Computed values

## SrPb$_2$F$_6$ [Immm, no. 71]
HLE16 results
calculated lowest direct band-gap energy E$_{dir}$: 6.632 eV

## Pd$_2$ZnIn [P4/mmm, no. 123], Cd dopant on an In site (CdIn), 1/8 substitution
GAM results
density of electronic states g(E) within roughly 0.4 eV on either side of the Fermi level: 0.368 states/eV per atom

## Rb$_2$PdF$_2$Cl$_2$ [Cmmm, no. 65], neutral Cl self-interstitial (Cl$_{\mathrm{i}}$), supercell size: 28 atoms
r²SCAN results
calculated highest occupied to lowest unoccupied eigenvalue gap: 0.463 eV

## RbF$_2$ [I4/mmm, no. 139], Sr dopant on a Rb site (SrRb), 1/8 substitution
r²SCAN results
density of electronic states g(E) within roughly 0.4 eV on either side of the Fermi level: 0.876 states/eV per atom

## CoNi$_3$Cu$_3$ [Imm2, no. 44]
r²SCAN results
a: 2.473 angstrom
unit-cell parameter b: 3.561 angstrom
cell length c: 17.39 angstrom
ρ$_{calc}$: 9.232 g/cc
mean nearest-neighbour distance: 2.442 angstrom
average distance between Ni and its 12 nearest neighbours: 2.484 angstrom

## TlAsTe$_2$ [R3m, no. 160]
optB88-vdW results
calculated lowest direct band-gap energy E$_{dir}$: 0.706 eV

## Mg$_2$SeI$_2$, Te dopant on a Se site (TeSe) in a sheet, 1/7 substitution
r²SCAN results
conduction band minimum below the vacuum level: 3.3 eV

## Ca$_2$AgAuAs$_2$ [P-6m2, no. 187], (11-20) face, film thickness 8.8 Å
LDA results
IP: 4.3 eV

## Ni$_7$Cu$_2$ [P-31m, no. 162]
r²SCAN results
magnetic moment per atom: 0.5 μB per atom

## Na4LiI5 [Immm], (100) surface, 8.9 Å film
r²SCAN results
IP: 6.0 eV

## MgSc$_5$Pt$_4$ [P4/mmm, no. 123], neutral Mg-on-Sc antisite (MgSc) (site 1 of 3), supercell size: 40 atoms
GGA-PBEsol results
density of electronic states g(E) within roughly 0.4 eV on either side of the Fermi level: 0.694 states/eV per atom

## Pt2Cu2Al [R-3m], Fe substituting for Pt, 1 in 14
GGA-PBEsol results
density of electronic states g(E) within roughly 0.4 eV on either side of the Fermi level: 0.578 states/eV per atom
spin polarisation in the vicinity of the Fermi level: -8.28 %
net spin magnetization integrated over the cell: 3.924 μB
max. atomic spin moment m$_s$: 3.132 μB

## LuOF [R-3m, no. 166]
GGA-PBEsol results
volume per atom: 12 Å³ per atom

## ordered W$_{0.25}$Mo$_{0.75}$C [Pmn2$_1$, no. 31]
PBEsol+DMFT results
maximum dynamically screened moment of a d shell in the paramagnetic state: 0.044 μB
largest unscreened (instantaneous) d-shell local moment: 1.704 μB
QP mass enhancement: 1.047

## CuAgZn4Al2Se8 [Cm]
r²SCAN results
volume per atom: 23 Å³ per atom

## HfVPd3Te10 [P1], neutral Te vacancy (site 5 of 10), 30-atom cell, from the pure elements
SevenNet-l3i5 (machine-learned potential) results
defect formation enthalpy ΔH$_f$: 0.8 eV

## Cs$_3$F$_2$Cl [P-3m1, no. 164], (10-10) face, film thickness 7.6 Å
r2SCAN+rVV10 results
conduction band minimum below the vacuum level: 0.8 eV

## TaWMo$_2$P$_4$ [P3m1, no. 156], (11-20) face, film thickness 6.4 Å
HSE results
density of electronic states g(E) within roughly 0.2 eV on either side of the Fermi level: 0.533 states/eV per atom

## Y$_3$RhGa$_3$Sn$_2$ [P-62m, no. 189]
PET-MAD-S 1.6 (machine-learned potential) results
K$_0$: 70 GPa

## Ga$_5$Al$_2$As$_5$Sb$_2$ [Cm, no. 8], neutral Sb-site vacancy (VSb) (next to 4 Ga), vs. pure elements, 42 atoms/cell
LDA results
remark: doubtful: it includes the strain energy of another functional's geometry
defect formation enthalpy ΔH$_f$: 2.6 eV

## ordered Ba$_{0.5}$Sr$_{0.5}$, (001)-cut slab, slab thickness of about 10 Å
r²SCAN results
density of electronic states g(E) within roughly 0.2 eV on either side of the Fermi level: 1.494 states/eV per atom

## TaFe$_4$Zn [F-43m, no. 216], Mo dopant on a Ta site (MoTa), 1/4 substitution
PET-OMat-S (machine-learned potential) results
ΔE$_{sub}$: 0.9 eV

## Mg$_2$Cd$_2$HgTe$_5$ [Imm2, no. 44]
HSE results
heat of formation: -0.7 eV atom⁻¹

## BeHgZn2S4 [R3m], (11-20) surface, 3.8 Å film
GGA-PBEsol results
conduction band minimum below the vacuum level: 3.7 eV